DFT results

According to r2SCAN molecular dynamics, the recoil ejection of N from the surface of pristine TiN(100) (kick 25° from the outward normal at a random open azimuth to the N atom, which has 5 N-Ti bonds to the surface and is outermost, 0.71 nm² cell at 0 K) (remark: not checked against measurements) has a recoil energy at the ejection threshold of 11.4 eV and a recoil-threshold to frozen-atom-removal energy ratio of 1.36.
According to r2SCAN molecular dynamics, the recoil ejection of Cl from the surface of initially bare Si(100), with buckled dimers (p(2×2)), then modified (added Cl: 5.1 per nm²) (kick along the outward normal to the Cl atom, which has 1 Cl-Si bond to the surface and is outermost, 1.18 nm² cell at 0 K) (remark: this method missed its lab check on differences between elements' cohesive energies) has a recoil energy at the ejection threshold of 5.10 eV and a recoil-threshold to frozen-atom-removal energy ratio of 1.25.
According to r2SCAN molecular dynamics, the recoil ejection of OH from the surface of α-cristobalite SiO2(101) with 4.9 single silanols per nm² (center-of-mass impulse on OH along the outward normal, with its O atom 0.18 Å below the highest atom and 1 O-Si bond to the substrate, cell area 1.63 nm², T = 0 K) (remark: not checked against measurements; the threshold for a recoil of one of its atoms alone could be quite different) has a recoil energy at the ejection threshold of 7.14 eV and a recoil-threshold to frozen-atom-removal energy ratio of 1.16.
According to r2SCAN molecular dynamics, the recoil ejection of Al from the surface of pristine AlN(10-10) (primary knock-on atom Al, 0.21 Å deeper than the outermost atom, 3 Al–N bonds to the slab, directed along the normal toward vacuum, 0.93 nm² cell, 0 K) (remark: not checked against measurements) has a recoil energy at the ejection threshold of 13.7 eV and a recoil-threshold to frozen-atom-removal energy ratio of 1.17.
At the r2SCAN molecular dynamics level, the recoil ejection of Cl from the surface of clean Ru(0001) surface after addition of 4.0 Cl/nm² (Cl knocked outward at 0° to the surface normal, no atom higher, 3 Cl-Ru bonds to the substrate, 0.76 nm² supercell at 0 K) (remark: this method missed its lab check on differences between elements' cohesive energies) shows a recoil energy at the ejection threshold of 3.96 eV and a recoil-threshold to frozen-atom-removal energy ratio of 1.01.
According to r2SCAN molecular dynamics, the recoil ejection of Cl from the surface of chlorinated monoclinic HfO2(-111), with 2.3 terminal Cl and 6.9 bridging Cl per nm² (1.31 nm² slab at 0 K, outermost Cl launched along the outward normal, 1 bond to substrate Hf) (remark: not checked against measurements; the fragment may still share charge with the slab where its flight was stopped) has a recoil energy at the ejection threshold of 5.18 eV and a recoil-threshold to frozen-atom-removal energy ratio of 0.98.
According to r2SCAN molecular dynamics, the recoil ejection of SiF from the surface of Si0.5Ge0.5(100)-(2×1), with one H on each dimer atom, then modified (H replaced by F: 1.6 per nm²) (kick along the outward normal to the group SiF as a whole, which has 3 Si-Ge bonds to the surface and whose Si lies 1.53 Å below the highest atom, 1.22 nm² cell at 0 K) (remark: not checked against measurements; the threshold for a recoil of one of its atoms alone could be quite different) has a recoil energy at the ejection threshold of 7.27 eV and a recoil-threshold to frozen-atom-removal energy ratio of 1.24.
At the r2SCAN molecular dynamics level, the recoil ejection of S from the surface of monolayer of WS2 (kick 25° from the outward normal at a random open azimuth to the S atom, which has 3 S-W bonds to the surface and is outermost, 1.39 nm² cell at 0 K) (remark: not checked against measurements) shows a recoil energy at the ejection threshold of 6.44 eV and a recoil-threshold to frozen-atom-removal energy ratio of 1.03.
At the r2SCAN molecular dynamics level, the recoil ejection of Mo from the surface of bare Mo(211) (kick along the outward normal to the Mo atom, which has 8 Mo-Mo bonds to the surface and is outermost, 0.97 nm² cell at 0 K) (remark: this method missed its lab check on differences between elements' cohesive energies) shows a recoil energy at the ejection threshold of 7.12 eV and a recoil-threshold to frozen-atom-removal energy ratio of 1.04.
At the r2SCAN molecular dynamics level, the recoil ejection of Se from the surface of monolayer WSe2 (kick 25° from the outward normal at a random open azimuth to the Se atom, which has 3 Se-W bonds to the surface and is outermost, 1.51 nm² cell at 0 K) (remark: not checked against measurements) shows a recoil energy at the ejection threshold of 6.30 eV and a recoil-threshold to frozen-atom-removal energy ratio of 1.08.
At the r2SCAN molecular dynamics level, the recoil ejection of OH from the surface of β-phase Si3N4(0001) functionalized with 6.0 OH nm⁻² and 6.0 NH nm⁻² (kick along the outward normal to the group OH as a whole, which has 1 O-Si bond to the surface and whose O is outermost, 1.50 nm² cell at 0 K) (remark: not checked against measurements; the threshold for a recoil of one of its atoms alone could be quite different) shows a recoil energy at the ejection threshold of 6.83 eV and a recoil-threshold to frozen-atom-removal energy ratio of 1.15.
According to r2SCAN molecular dynamics, the recoil ejection of Al from the surface of bare α-Al2O3(0001) (kick along the outward normal to the Al atom, which has 6 Al-O bonds to the surface and lies 1.01 Å below the highest atom, 1.37 nm² cell at 0 K) (remark: not checked against measurements; it probably has to squeeze past another atom) has a recoil energy at the ejection threshold of 24.5 eV and a recoil-threshold to frozen-atom-removal energy ratio of 1.46.